{"formula": "SnPbGe2", "sg": "No. 160", "xc": "MACE-MPA-0 (machine-learned potential)", "incompressibility [GPa]": 37}